First-principles data

A Si atom (bonded to 1 H at 1.49 Å and 3 Si at 2.36 to 2.39 Å; bonded to the added H; 2.5 Å into the Si from the interface) at a regular Si-Si bond with added 2 H (charge 0; 1.3 Å into the Si from the interface) in a stack of (001)Si/SiO2 structure (model no. 2) was studied in PBEsol ΔSCF on HSE06 geometries (remark: atoms' shifts narrowly missed their lab check; one small model of the interface; atoms move off their sites; the named bond stays whole, and another breaks; the frozen core made Si's shifts 12% too large in test molecules), where its defect-induced shift in the Si 2p binding energy of the same atom equals 0.06 eV, its Si 2p core-level shift in the initial-state approximation, with respect to the same atom in the absence of the defect equals -0.12 eV and its final-state component of the Si 2p CLS vs. the same atom in the defect-free cell equals 0.18 eV.